Calculated properties

* Au2Cs3Cl2Br3 (#139): r²SCAN (remark: doubtful) harmonic average of the effective mass of holes over crystal directions 2.246 m₀
* AgBa2P (#166): TASK harmonic average of the effective mass of holes over crystal directions 1.283 m₀
* ZnLi2F4 (#139): r²SCAN harmonic average of the effective mass of holes over crystal directions 1.248 m₀
* Cs3TeO3F3 (#146): GGA-PBEsol (remark: doubtful) harmonic average of the effective mass of holes over crystal directions 9.239 m₀
* K2Cs2RbF5 (#12): GGA-PBEsol (remark: doubtful) harmonic average of the effective mass of holes over crystal directions 5.280 m₀
* Na2SiSeO6 (#146): r²SCAN (remark: doubtful) harmonic average of the effective mass of holes over crystal directions 7.744 m₀
* Ca5SrSe6 (#12): GGA-PBEsol harmonic average of the effective mass of holes over crystal directions 0.380 m₀, polycrystalline shear modulus in the Voigt-Reuss-Hill approximation 33.50 GPa, Hill Young's modulus E_H 82.36 GPa, ν_VRH 0.230, polycrystalline P-wave velocity 4.852 km s⁻¹, polycrystalline transverse sound velocity 2.875 km s⁻¹
* ScK2SbTe3S (#6): r²SCAN harmonic average of the effective mass of holes over crystal directions 1.046 m₀, highest Gamma-point phonon wavenumber of the calculated cell 246.8 cm-1, mixing enthalpy with respect to P2/m K2ScSbTe4 and P2/m K2ScSbS4 25.90 meV/atom